Calculated properties

## MgAl₂Se₃S [Cm]
TM results
energy of mixing from MgAl2Se4 and MgAl2S4 in the I-42m structure: 4.111 meV/atom